{"formula": "Ta6SnSb (tantalum tin antimonide)", "sg": "#200", "case": "(1 0 0) slab", "xc": "the study of adsorption in HSE06+D4 (starting from r2SCAN's structures)", "adsorption energy of OH by HSE06+D4 [eV]": -2.401}
{"formula": "pyroxene-type GaBiO3", "xc": "r2SCAN", "volume [Å³/atom]": 13.9}